DFT results

RPBE//rev-vdW-DF2 run on the reaction Si3H8* + Br* → SiH3SiH2SiH2* + HBr* on Si-terminated C54-TiSi2(111) precovered with 8.8 Br per nm², 1.36 nm² cell (remark: not checked against measurements; the surface itself rearranges; the layer rearranges into a lower form than its reference; it may split as it lands; an adsorbed state may be short-lived; the layer rearranges into a higher form than its reference, and a lower one may exist; the layer has a lower arrangement that the search missed; the search may have missed a lower arrangement of the layer; may include a further rebuilding of the surface; the layer is metastable) finished: energy change of the surface reaction, each species adsorbed on its own = 0.98 eV
rev-vdW-DF2 run on β-Si3N4(0001) with 6.0 NH2 and 6.0 NH per nm², band of the bend of CH bonded to two C and Hf (the 4th highest in wavenumber of 5 such; 2 modes per cell) at the reacting site after the step N-H* + HfCp(NMe2)3 → N-Hf(C5H5)(NMe2)2* + HNMe2, 1.5 nm² cell (remark: such values missed their lab check in r2SCAN+rVV10; the product may have lower forms) finished: harmonic freq. (intensity-weighted avg.) = 891 cm⁻¹
LAK on r2SCAN geometries run on amorphous In-Zn-O with In:Zn = 1:3, H atom (neighbours Zn at 1.73 Å (which has 4 O), Zn at 2.13 Å (5 O); nearest O at 2.12 and 2.66 Å) with the most spin in its sphere at interstitial H (charge 0; as H on metal; nearest metals Zn at 1.7 Å, Zn at 2.1 Å, Zn at 2.8 Å, Zn at 3.0 Å and Zn at 3.1 Å) (remark: a learned potential made the glass; the structure isn't a minimum in HSE06; this form is never the stable one in HSE06) finished: ¹H a_iso = 874 MHz, weakest principal hyperfine coupling to the hydrogen-1 nucleus = 872 MHz, intermediate-magnitude principal value of the ¹H hyperfine tensor = 875 MHz, principal ¹H hyperfine coupling constant of greatest magnitude = 876 MHz
r2SCAN meta-GGA run on amorphous InGaZnO4 (cooled at 3 K/ps), O atom (bonded to 2 In and 2 Ga; 3.97 Å from the defect) at an O vacancy (charge +2; the missing O was bonded to 2 In and 1 Ga; nearest metals In at 2.5 Å, In at 2.6 Å, Ga at 2.6 Å, Ga at 3.2 Å and Zn at 3.2 Å) (remark: not checked against measurements; a learned potential made the glass; without the cell's charged background, about 0.2 eV higher per unit of positive charge; with the core hole its sign may differ) finished: initial-state O 1s core-level shift (CLS) from the mean O binding energy in the defect-free film = 0.56 eV, initial-state oxygen 1s core-electron binding energy minus that of the same atom without the defect = 0.34 eV